Simulation summary

Al5P4As (R3m), (11-20) surface, 5.9 Å film by LDA -> calculated E$_g$ (direct) 0.333 eV
GaInSb$_2$ (11-20) surface (P3m1, #156), film 9.1 angstroms in thickness by LAK -> calculated E$_g$ (direct) 1.271 eV [experimental value: bulk Ga0.5In0.5Sb (alloy, F-43m): band gap = 0.43 eV]
GaAl4As5 (I-4), (100) surface, 13.5 Å film by PBE -> calculated E$_g$ (direct) 0.636 eV
InAl2As3 (I-4m2), (100) surface, 6.2 Å film by HSE06@PBE -> calculated E$_g$ (direct) 1.282 eV